Q: What does rev-vdW-DF2 give for the breakup of surface-bound TiNBr into surface-bound TiBr and N fragments on (100)-oriented, N/Ti-terminated TiN (remark: this method missed its lab check; the saddle has no imaginary mode on a rigid slab)?
A: The barrier height from the adsorbed reactant to the transition state is 3.09 eV.

Task: estimate the rev-vdW-DF2 result for the reaction SiH3OC(CH3)(CHC(CH3)(O))* → acac* + SiH3* on Mo(110) (acac: acetylacetonate) (remark: this method missed its lab check; a lower, chelated state may have been missed; it probably has a faster way to split).
Answer: barrier height from the adsorbed reactant to the transition state 0.20 eV

Task: estimate the r²SCAN+rVV10//rev-vdW-DF2 result for Ir(CO)4* → Ir(CO)3* + CO* on Ir(111) (remark: the same calculation in rev-vdW-DF2 missed its lab check; a ligand is bound by another atom than usual).
Answer: barrier height from the adsorbed reactant to the transition state 0.10 eV

Q: What does r²SCAN+rVV10//rev-vdW-DF2 give for CH3NH2* → CH3* + NH2* on W(110) (remark: the same calculation in rev-vdW-DF2 missed its lab check; only an estimate, as no saddle converged)?
A: The barrier height from the adsorbed reactant to the transition state is 1.12 eV and the transition-state energy relative to the gas-phase reactant is -0.42 eV.

Task: estimate the r²SCAN+rVV10//rev-vdW-DF2 result for CNH* dissociation into NH* and C* on Ni(111) (remark: the same calculation in rev-vdW-DF2 missed its lab check).
Answer: barrier height from the adsorbed reactant to the transition state 1.50 eV

Q: What does r²SCAN+rVV10//rev-vdW-DF2 give for the elementary step SiH3SiH2SiH2* → SiH3SiH2* + SiH2* on Ni-terminated δ-phase Ni2Si(100) (b < a < c setting) (remark: the same calculation in rev-vdW-DF2 missed its lab check; an adsorbate has partly split; only an estimate, as no saddle converged)?
A: The barrier height from the adsorbed reactant to the transition state is 0.60 eV.

Q: What does optB88-vdW//rev-vdW-DF2 give for the reaction Al(C2H5)2(Cp)* → Al(C2H5)2* + (Cp)* on Al/Ir-terminated IrAl(110) (remark: the same calculation in rev-vdW-DF2 missed its lab check)?
A: The barrier height from the adsorbed reactant to the transition state is 0.61 eV and the transition-state energy relative to the gas-phase reactant is -2.39 eV.

Task: estimate the optB88-vdW//rev-vdW-DF2 result for the dissociation of SiBr3N(CH3)2* into SiBr2N(CH3)2* and Br* on Si-terminated hexagonal MoSi2(10-11) (remark: the same calculation in rev-vdW-DF2 missed its lab check; the saddle is mainly another motion than the bond's breaking).
Answer: barrier height from the adsorbed reactant to the transition state 0.70 eV and transition-state energy relative to the gas-phase reactant -0.17 eV

Q: What does RPBE//rev-vdW-DF2 give for *SiCl3I → *SiCl3 + *I on C54-TiSi2(111) (Si-terminated) (remark: the reactant is unbound in this method, so this means little)?
A: The barrier height from the adsorbed reactant to the transition state is 0.45 eV.

Task: estimate the r²SCAN+rVV10//rev-vdW-DF2 result for SiCl2N(CH3)2* → N(CH3)2* + SiCl2* on Si-terminated PtSi(011) (b < a < c) (remark: the same calculation in rev-vdW-DF2 missed its lab check).
Answer: barrier height from the adsorbed reactant to the transition state 0.89 eV

Q: What does rev-vdW-DF2 give for the reaction Pt(MeCp)(CH3)* → Pt(CH3)* + (MeCp)* on Pt(111) (remark: this method missed its lab check)?
A: The barrier height from the adsorbed reactant to the transition state is 0.50 eV.

Task: estimate the RPBE//rev-vdW-DF2 result for the reaction CH4* → CH3* + H* on Si-terminated IrSi(011) (axes b < a < c).
Answer: barrier height from the adsorbed reactant to the transition state 1.27 eV and transition-state energy relative to the gas-phase reactant 1.36 eV

Q: What does optB88-vdW//rev-vdW-DF2 give for the loss of one H atom from adsorbed CH3CH(CH)CH3 to the Al/Co-terminated CoAl(110) surface, leaving CH3CH(C)CH3* and H* (remark: the same calculation in rev-vdW-DF2 missed its lab check)?
A: The barrier height from the adsorbed reactant to the transition state is 0.01 eV.

Task: estimate the r²SCAN+rVV10//rev-vdW-DF2 result for the elementary step CHNH* + * → HCN* + H* on Rh(111) (remark: the same calculation in rev-vdW-DF2 missed its lab check; the slab's lower magnetic state isn't used).
Answer: barrier height from the adsorbed reactant to the transition state 1.23 eV

Task: estimate the RPBE//rev-vdW-DF2 result for the reaction CH4* → CH3* + H* on Al-terminated θ-CuAl2(001) precovered with 8.2 CH3 per nm² (1.46 nm² cell) (remark: the surface itself rearranges).
Answer: barrier height from the adsorbed reactant to the transition state 3.29 eV, transition-state energy relative to the gas-phase reactant 3.34 eV and transition-state destabilization relative to the clean surface, both energies referenced to the gas (positive = less stable) 1.69 eV

Q: What does RPBE//rev-vdW-DF2 give for H atom transfer from adsorbed CHNH to the Si-terminated (112) surface of tetragonal WSi2, leaving CNH* (remark: the surface itself rearranges; the barrier may be too low, as DFT didn't follow the whole path)?
A: The barrier height from the adsorbed reactant to the transition state is 1.16 eV.